DFT results

compound	space group	case	method	remark	net μ_spin per cell [μ_B]	largest local magnetic moment (spin contribution) [μ_B]
Ti6Li2O13	C2/m	N_O (site 2 of 7), doped with 3.85% nitrogen	DFT-PBEsol	-	1	0.435
LaEuI4	C2/c	S_I (site 2 of 2), site fraction 1/16	DFT-PBEsol	-	27.82	6.940
TaScPb2O6	Pmm2	Cl_O (site 3 of 5), doped with 8.33% chlorine	DFT-r2SCAN	doubtful	0.000	0.000
Ni2SrAs2O8	R-3	As_Ni^0, supercell size: 52 atoms	r2SCAN+rVV10	-	13	1.653
CuMg2TeO6	P1	Va_Mg^0 (5-fold site), supercell size: 30 atoms	mBJ	-	3	1.105
TiSrO3	R-3c	Va_Ti^0, supercell size: 40 atoms	DFT-r2SCAN	doubtful: the moment doesn't fit the electron count, so bands are partly filled on this k-mesh	3.333	0.441
Y4Sb3Bi	Pm-3m	neutral Y vacancy (next to 6 Sb), 32-atom cell	r2SCAN+rVV10	doubtful	0.239	0.019
AgBC4N4	P-43m	Hf_Ag, site fraction 1/4	r2SCAN+rVV10	-	1	0.215
In3Se2S	P3m1	P_Se (site 1 of 4), site fraction 1/12	r2SCAN+D4	-	1	0.322
Zn7MgS7Te	P1	Va_Zn^0 (site 6 of 7), supercell size: 32 atoms	DFT-PBEsol	doubtful: the moment doesn't fit the electron count, so bands are partly filled on this k-mesh	0.799	0.183
Zn3CdBe4Te8	P3m1	Bi_Zn (site 2 of 3), doped with 16.7% bismuth	DFT-PBEsol	doubtful	0.216	0.049
Sn2GeSi11	Cm	Va_Si^0 (site 11 of 11), supercell size: 42 atoms	DFT-PBEsol	doubtful: the moment doesn't fit the electron count, so bands are partly filled on this k-mesh	1.098	0.117